With SCAN+rVV10, we obtain for an atomically thin sheet of GaGeSe (#166) (thickness of 2 layers) an electron affinity χ of 4.42 eV. Calculations on Li$_2$CaBr$_4$ (110) (#12) (d$_{slab}$ = 4.0 Å) with PBEsol yield an electron affinity χ of 2.58 eV. With LDA, we obtain for Hg$_2$SeTe (110) (#122) (d$_{slab}$ = 6.7 Å) an electron affinity χ of 4.72 eV. With TASK, we obtain for AlBAs$_2$ (11$\bar{2}$0) (#160) (d$_{slab}$ = 3.7 Å) an electron affinity χ of 3.85 eV. Calculations on a sheet of InSbSTe2 (Pm) (2 layers) with r²SCAN+D3(BJ) (remark: doubtful) yield an electron affinity χ of 5.44 eV. With vdW-DF-cx, we obtain for CsMgInAs$_2$ (010) (#12) (d$_{slab}$ = 8.8 Å) an electron affinity χ of 3.15 eV. With HISS, we obtain for the (001) surface of alpha-AgVO3 (C2/c) (7.9 Å film) an electron affinity χ of 4.43 eV. Calculations on a sheet of SrS2O6 (R3) (1 layer) with r2SCAN yield an electron affinity χ of 1.82 eV. With MS-B86bl, we obtain for the (010) surface of CaAg2GeF8 (Cmmm) (11.4 Å film) an electron affinity χ of 3.85 eV. With HISS, we obtain for SnGeSSe (100) (#59) (d$_{slab}$ = 4.0 Å) an electron affinity χ of 3.57 eV. With r2SCAN, we obtain for the (11-20) surface of BeZn4S3Te2 (R3m) (5.9 Å film) an electron affinity χ of 3.64 eV. Calculations on a sheet of BaBi2O4 (C2/m) (1 layer) with HSE06+D3(BJ) yield an electron affinity χ of 1.06 eV. Calculations on the (100) surface of Tl2ZnF4 (I4/mmm) (8.2 Å film) with r2SCAN yield an electron affinity χ of 2.22 eV. Calculations on an atomically thin sheet of Zr$_3$S$_5$Te (#157) (thickness of 2 layers) with rVV10 (remark: doubtful) yield an electron affinity χ of 5.25 eV. Calculations on the (100) surface of CdZn3O4 (I-42m) (7.0 Å film) with HSEsol yield an electron affinity χ of 5.98 eV. Calculations on an atomically thin sheet of ScTaS$_4$ (#10) (1-layer slab) with LDA yield an electron affinity χ of 6.14 eV. With HSE06, we obtain for AgCd$_2$GaS$_4$ (100) (#121) (d$_{slab}$ = 8.6 Å) an electron affinity χ of 4.57 eV. With HSE06, we obtain for the (11-20) surface of MgCd2HgTe4 (P3m1) (4.6 Å film) an electron affinity χ of 3.10 eV. Calculations on the (100) surface plane of lead(II,IV) oxide (Pb$_3$O$_4$) (#55) (d$_{slab}$ = 13.6 Å) with LDA yield an electron affinity χ of 5.21 eV. Calculations on an atomically thin sheet of MgBi$_2$Te$_4$ with r2SCAN yield an electron affinity χ of 3.99 eV. Calculations on an atomically thin sheet of GeBiTe$_3$ (#162) (1-layer slab) with HSE06+D3(BJ) yield an electron affinity χ of 4.01 eV. With BEEF-vdW, we obtain for an atomically thin sheet of Bi$_3$Sb$_3$S$_4$Te$_5$ (#1) (thickness of 2 layers) (remark: doubtful) an electron affinity χ of 4.49 eV. With PBEsol, we obtain for Cd$_5$STe$_4$ (010) (#8) (d$_{slab}$ = 6.8 Å) an electron affinity χ of 3.82 eV. With LDA, we obtain for Ca$_3$HfZr$_2$N$_6$ (100) (#12) (d$_{slab}$ = 7.0 Å) an electron affinity χ of 2.87 eV. With PBEsol, we obtain for CsO$_4$Br (001) (#141) (d$_{slab}$ = 14.8 Å) an electron affinity χ of 3.92 eV. Calculations on FrLi$_2$As (010) (#59) (d$_{slab}$ = 14.1 Å) with HISS yield an electron affinity χ of 1.77 eV. With rev-vdW-DF2, we obtain for a neutral S vacancy (site 2 of 4) in a sheet of Sn2PtS4Se2 (27-atom cell) (remark: doubtful) an electron affinity χ of 4.96 eV. With r2SCAN, we obtain for Ag$_2$PdSnF$_8$ (110) (#2) (d$_{slab}$ = 7.5 Å) an electron affinity χ of 5.51 eV. With LDA, we obtain for K2NiF4-type C2S (100) (d$_{slab}$ = 3.6 Å) an electron affinity χ of 1.20 eV. Calculations on the (010) surface of BaN3Cl (P21/m) (4.4 Å film) with PBEsol yield an electron affinity χ of 2.10 eV. Calculations on an atomically thin sheet of NaTaBr$_6$ (#12) (thickness of 2 layers) with LDA yield an electron affinity χ of 5.23 eV. Calculations on a sheet of In2Ga2S3Se with LDA (remark: doubtful) yield an electron affinity χ of 4.70 eV.